Formula  Space group  Functional  Static k value  expt.
Sr2AlTaO6 (strontium aluminum tantalum oxide)  #12  GGA-PBEsol  24.3  Sr(Al0.5Ta0.5)O3 (alloy, cubic perovskite, Fm-3m): static permittivity 12 (approximate)